Pt2NbS3Te3 in Cm / rev-vdW-DF2 / density of electronic states g(E) within roughly 0.4 eV on either side of the Fermi level 0.542 states/eV per atom
Nb5Se4 in I4/m, Gd(Nb) center (12-fold site), on 1 of 15 sublattice sites / HSE06 / density of electronic states g(E) within roughly 0.4 eV on either side of the Fermi level 0.426 states/eV per atom / spin polarisation in the vicinity of the Fermi level 0.14 % / M_tot per cell 7.236 μB / largest local magnetic moment (spin contribution) 7.084 μB
TiHf3C3N in Amm2 / MS-PBEl / density of electronic states g(E) within roughly 0.4 eV on either side of the Fermi level 0.191 states/eV per atom
Au3PtSc4 in Pmmm, neutral Vac(Au) center (8-fold site), 32-site supercell / PBEsol / density of electronic states g(E) within roughly 0.4 eV on either side of the Fermi level 0.805 states/eV per atom